Computed values

Si dangling bond backed by two Si and one Ge near the SiO2/Si0.75Ge0.25(110) interface, with the Si0.75Ge0.25 strained to Si, 0.9 Å into the Si0.75Ge0.25 from interface 2 by HSE06 (remark: one site in one model; shallow levels aren't counted) -> stable defect charge at EF − EV = 0, with EV that of Si0.75Ge0.25 0.00 e, stable charge state at the CBM of Si0.75Ge0.25 -1 e
near-interfacial H_i defect in a heterostructure of HfO2/SiO2 on Si0.75Ge0.25(001) epitaxially strained to Si, 1.0 Å into the Si0.75Ge0.25 from interface 1, the upper (001) face of Si0.75Ge0.25 against SiO2, bonded to 2 Si at charge +1, bonded to 1 Si at charge -1 by r2SCAN (remark: one site in one model; shallow levels aren't counted; probably a metastable form; its depth differs with its charge) -> stable defect charge at EF − EV = 0, with EV that of Si0.75Ge0.25 1 e, stable charge state at the CBM of Si0.75Ge0.25 -1 e
interstitial H near the interface of pseudomorphic Si on Si0.75Ge0.25(001), 8.2 Å into the Si0.75Ge0.25 from interface 1, bonded to 2 Si at charge +1, bonded to 1 Si at charge -1 by HSE06 (remark: one site in one model; shallow levels aren't counted) -> stable defect charge at EF − EV = 0, with EV that of Si0.75Ge0.25 1 e, stable charge state at the CBM of Si0.75Ge0.25 -1 e